According to r2SCAN+DMFT at 600 K with a fixed double counting, Fe6CuAlC [F-43m] (double counting: fixed, kelvin: 600) has a magnetic ions' share of the states at the poorer edge of the gap by DMFT, taken as 0 if there is no gap or a wide band sets it of 0.00 %.

According to DFT (r2SCAN), Nb3C2HS [P-3m1] has a magnetic moment of 0.00 μB/atom.

At the r2SCAN+rVV10 level, BiGeTe3 [P-31m] shows a volume of 34.0 Å³/atom.

At the r2SCANh level, In15AgLa16O48 [P-1] shows a volume of 14.0 Å³/atom.

At the DFT-LDA level, InAu2IrZr2(010) [Amm2] shows a work function of 4.50 eV.

According to hybrid DFT (HSE06), Ca3V12O32B [P1] has a formation energy of -2.60 eV/atom.

At the r2SCAN+U level, HfV15O40 [I4] shows a bulk modulus of 33 GPa.

According to DFT (r2SCAN), the (100) surface of Ti5Ru8Ge3 [Pm-3m] has a surface energy of 2.87 J/m2.

According to r2SCAN+rVV10, the (001) surface of Pb2SeF2 [I4/mmm] has an ionization potential of 5.11 eV.

According to hybrid DFT (HSE06), NaAgGeF6 [P321] has a calculated least direct gap of 4.77 eV, a calculated band gap with spin-orbit coupling of 4.65 eV, a density of 3.93 g/cm³ and an energy above competing phases of -5 meV/atom.

According to r2SCANh, Zn15SrS16 [Pc] has a volume of 20.2 Å³/atom.

According to HSEsol, RhTaO4 [P2/c] has a calculated band gap of 2.68 eV.